Computed values

crystal	space group	method	plasma frequency [eV]	rms Fermi velocity [×10⁵ m/s]	resistivity times mean free path [×10⁻¹⁶ Ω m²]	lowest plasma frequency [eV]	highest plasma frequency [eV]	resistivity times mean free path along best axis [×10⁻¹⁶ Ω m²]
Ga2 Nb1 Zr2	P4/mbm, #127	r²SCAN	2.74	2.75	19.3	2.71	2.78	19.2